First-principles data

Formula & Symmetry & Functional & Result \\
\hline
ordered AgAl$_{0.5}$Ga$_{0.5}$Te$_{2}$ & Pc, monoclinic & r2SCAN & mean interatomic distance between aluminum and its 4 nearest neighbouring atoms 2.665 Å; mean interatomic distance between gallium and its 4 nearest neighbouring atoms 2.685 Å \\
In$_{4}$AlGaP$_{4}$Sb$_{2}$ & Cm, monoclinic & r2SCAN & mean interatomic distance between aluminum and its 4 nearest neighbouring atoms 2.505 Å; mean interatomic distance between gallium and its 4 nearest neighbouring atoms 2.501 Å \\
Al$_{3}$GaC$_{3}$ & Pm, monoclinic & r2SCAN & mean interatomic distance between aluminum and its 4 nearest neighbouring atoms 2.057 Å; mean interatomic distance between gallium and its 4 nearest neighbouring atoms 2.102 Å \\
ordered Al$_{0.5}$In$_{0.25}$Ga$_{0.25}$Se$_{0.5}$S$_{0.5}$ & Cm, monoclinic & r2SCAN+D3(BJ) & mean interatomic distance between aluminum and its 4 nearest neighbouring atoms 2.427 Å \\
ordered HgAl$_{1.5}$Ga$_{0.5}$Se$_{2}$ & Cm, monoclinic & PBEsol & mean interatomic distance between aluminum and its 4 nearest neighbouring atoms 2.467 Å \\
ordered Al$_{0.5}$In$_{0.5}$S & Pmn2$_{1}$, orthorhombic & PBEsol & mean interatomic distance between aluminum and its 4 nearest neighbouring atoms 2.402 Å \\
Al5As2Sb3 & Cm & r2SCAN & mean interatomic distance between aluminum and its 4 nearest neighbouring atoms 2.592 Å \\
ordered AgZnAl$_{0.5}$Ga$_{0.5}$Se$_{3}$ & P1, triclinic & HSE06 & mean interatomic distance between aluminum and its 4 nearest neighbouring atoms 2.414 Å \\
ordered In$_{0.25}$Al$_{0.25}$Ga$_{0.5}$P$_{0.75}$Sb$_{0.25}$ & Pm, monoclinic & r2SCAN & mean interatomic distance between aluminum and its 4 nearest neighbouring atoms 2.471 Å; mean interatomic distance between gallium and its 4 nearest neighbouring atoms 2.485 Å \\